Computed values

ordered Cd0.75Zn0.25Se (#160) was studied in BEEF-vdW, where its direction-averaged hole mass mh (harmonic mean) equals 0.166 mₑ.
Within MS0, In3AlSb2As2 (#156) is found to have a formation energy per atom of -0.22 eV/atom.